Calculated properties

fcc Cu symmetric tilt Σ5 (310)/[001] GB with Cr solute, Γ = 1/0.81 atoms/nm²; r2SCAN meta-GGA (remark: not checked against measurements); E_seg^FS (substitutional site in bulk Cu → as-cleaved surface site, negative = bound): -0.15 eV